Computed values

formula  system  theory  remark  result
RhO(acac)(ad) → Rh(acac)(ad) + O(ad) on rhodium (211)  acac: acetylacetonate  rev-vdW-DF2  -  stretched Rh-O bond length in the TS geometry (bond breaking) 2.85 Å; magnitude of the TS imaginary frequency with the slab atoms held fixed 166 1/cm; q_Bader(ads) at the TS -1.03 e; zero-point energy correction to the forward activation energy -0.01 eV
reaction Rh(acac)(CO)2* + H* → Rh(CO)2* + Hacac* on Al/Rh-terminated RhAl(110)  Hacac: acetylacetone (enol), acac: acetylacetonate  rev-vdW-DF2  the saddle is only one stage's, and another may be higher; DFT didn't follow the whole path  stretched Rh-O bond length in the TS geometry (bond breaking) 2.86 Å; TS O···H distance (bond formation) 1.03 Å; magnitude of the TS imaginary frequency with the slab atoms held fixed 35 1/cm; q_Bader(ads) at the TS -0.87 e; zero-point energy correction to the forward activation energy 0.14 eV